We ran DFT-PBE on Zn2InSc3O8 (R-3m) (remark: doubtful: it includes the strain energy of another functional's geometry) and found that its formation energy is -2.54 eV/atom.

When Ti2BiKO6 (Amm2, no. 38) is calculated with SevenNet-l3i5 (machine-learned potential), the volume is 12.7 Å³/atom.